First-principles data

Compound, Space group, System, Functional, Remark, Result
hexagonal YZnGe(10-14) surface, "P63/mmc, No. 194", "terminated by Zn over Ge, Ge, Zn and 4 Y", r²SCAN, -, specific surface energy 1.2 J/m2
RbNaS, P4/nmm, "interstitial Rb, in the growth that favours it most", r²SCAN+rVV10 with HSE06 band edges, -, energy of formation for net charge +1 with the electron chemical potential at the VBM -0.98 eV; energy of formation for net charge 0 with the electron chemical potential at the VBM 2.41 eV
cubic Laves phase LaIr2(100) surface, -, terminated by half a layer of La over 2 Ir, r²SCAN, -, work function Φ 3.4 eV
NbOF3, Aem2, -, r²SCAN+rVV10, -, E_hull 9 meV per atom; cohesive energy of the solid 5.74 eV per atom; density ρ 4.32 g/cm3
cubic boron nitride, -, Vac_N–C_N center, PBE0, C_N–v_N can rearrange into a lower defect; v_N can rearrange into a lower defect, Eb (energy released on pairing) for C_N[0] + Vac_N[2+] ⇌ (C_N–Vac_N)[2+] 1.90 eV; Eb (energy released on pairing) for C_N[0] + Vac_N[+] ⇌ (C_N–Vac_N)[+] 1.37 eV; Eb (energy released on pairing) for C_N[−] + Vac_N[+] ⇌ (C_N–Vac_N)[0] 0.95 eV; Eb (energy released on pairing) for C_N[−] + Vac_N[0] ⇌ (C_N–Vac_N)[−] 0.30 eV; Eb (energy released on pairing) for C_N[−] + Vac_N[−] ⇌ (C_N–Vac_N)[2−] -0.30 eV
tetragonal Ga2GeSe, "I-42d, No. 122", Mg_Ga, r²SCAN with HSE06 band edges, -, (−/0) acceptor level above the valence band 0.29 eV; (−/0) acceptor level below the conduction band 0.91 eV
trigonal TaWMn4, "P-3m1, No. 164", "neutral Vac_W, W-rich chemical potentials", r²SCAN, ends as Mn on W's site beside a vacancy of Mn, formation energy E_f 2.5 eV
Cr3N2, R-3c, "(10-10) surface, ending in Cr3N2 over Cr3N2", r²SCAN, -, specific surface energy 1.9 J/m2
LaIr2Ge2, P4/nmm, "(100) surface, ending in LaIr2Ge2 over LaIr2Ge2", r²SCAN, -, direction-averaged surface stress (tensile positive) 2.4 N/m
trigonal SrIr2O6(2-1-14) surface, "P-31m, No. 162", "terminated by SrO (out of SrIr2O2) over 2 O, Ir2O (out of SrIr2O2) and 2 O", r²SCAN, -, magnetic moment within the atomic spheres of the uppermost Ir atoms 0.27 Bohr magnetons
W3Se4S2, P-6m2, "S on W's site, site 2h at 1/3 2/3 0.32", r²SCAN+rVV10 with HSE06 band edges, "further charges may be stable; The perfect crystal gains by a distortion that a defect or a carrier set off in another calculation, so it is probably unstable at 0 K, and these numbers are for the undistorted form", emission linewidth at 300 K for electron capture by the +1 charge state 0.16 eV
Pb5Ti5O14, P1, "C on O's site, site 1a at 0.42 0.78 0.89, in the growth that favours it most", r²SCAN with HSE06 band edges, further charges may be stable, energy of formation for net charge 0 with the electron chemical potential at the VBM 3.23 eV; energy of formation for net charge -2 with the electron chemical potential at the VBM 4.38 eV